| Compound | Symmetry | System | Method | Formation energy per atom [eV atom⁻¹] | expt. |
|---|---|---|---|---|---|
| hexagonal KSnSb | P6₃mc | - | HSE06 hybrid DFT | -0.38 | - |
| Be3SiAs2Te2 | P-4m2 | - | r2SCAN meta-GGA | -0.36 | - |
| monoclinic Cu₂Al₂TeSe₃ | C2 | - | HSE06 hybrid DFT | -0.72 | - |
| orthorhombic CaTi₂O₅ | Pmmn | - | r2SCANh | -3.42 | - |
| monoclinic Rb₂NaTlZn₆O₈ | P2₁ | - | r2SCAN meta-GGA | -1.46 | - |
| monoclinic Mg₆Ge₂C₃ | C2/m | - | HSE06 hybrid DFT | -0.02 | - |
| Ba2PbInO6 | C2/m | - | r2SCAN+rVV10 | -2.04 | - |
| trigonal ZnInON | P3m1 | - | HSE06 hybrid DFT | -0.68 | - |
| B9C2N9 | R3m | - | r2SCAN meta-GGA | -1.13 | - |
| Mg4Pt2H | I-42m | - | DFT (PBEsol) | -0.57 | - |
| orthorhombic ThBiSb | Pnma | - | r2SCAN+rVV10 | -0.79 | - |
| trigonal Re₂AgB₃ | P3̄m1 | - | r2SCAN+rVV10 | -0.31 | - |
| rhombohedral In₅Se₂S₄ | R3̄m | - | r2SCAN meta-GGA | -0.63 | - |
| cubic Pb₃CdTe₄ | Pm3̄m | - | r2SCAN+rVV10 | -0.44 | - |
| rhombohedral MgPtO₃ | R3̄ | - | HSE06 hybrid DFT | -1.44 | - |
| monoclinic Na₃Se₄ | C2 | - | r2SCAN+rVV10 | -0.82 | - |
| triclinic BaSr₃SnSeS₄ | P1 | - | r2SCAN+rVV10 | -2.03 | - |
| tetragonal MgSiAs₂ (magnesium silicon arsenide) | P4̄m2 | - | r2SCAN meta-GGA | -0.33 | - |
| MgCo2(AsO4)2 | C2/m | - | r2SCAN+U | -1.70 | - |
| orthorhombic WMnB₂ | Amm2 | - | r2SCAN meta-GGA | -0.44 | - |
| Ta3V2WC | Fd-3m | - | DFT (PBEsol) | -0.32 | - |
| trigonal Ga₂Se₃ (gallium sesquiselenide) | P3₁ | - | HSE06 hybrid DFT | -0.70 | Ga2Se3 (cubic, F-43m): formation enthalpy -408.8 kJ/mol (298 K) |
| trigonal WTeSe | P3̄m1 | - | r2SCAN+rVV10 | -0.32 | - |
| rhombohedral Be₃BN | R3̄m | - | DFT (PBEsol) | -0.28 | - |
| Sn5VO3 | P21 | - | r2SCAN meta-GGA | -1.08 | - |
| cubic Ca₃BeO | Pm3̄m | - | r2SCAN meta-GGA | -1.07 | - |
| cubic Cs₂NaP₃O₆S₃ | P2₁3 | - | r2SCAN meta-GGA | -1.84 | - |
| monoclinic ZnTi₃O₇ | Cc | - | HSE06 hybrid DFT | -2.82 | - |
| orthorhombic Cd₂AsI | Pmma | - | HSE06+D3 | -0.26 | - |
| Rb4Re2O9 | C2 | no spin | r2SCAN0 | -1.92 | - |
| rocksaline MgWN₂ | - | - | r2SCAN meta-GGA | -1.08 | - |
| monoclinic RaTiSe₃ | P2₁ | NM calculation | r2SCAN+rVV10 | -1.77 | - |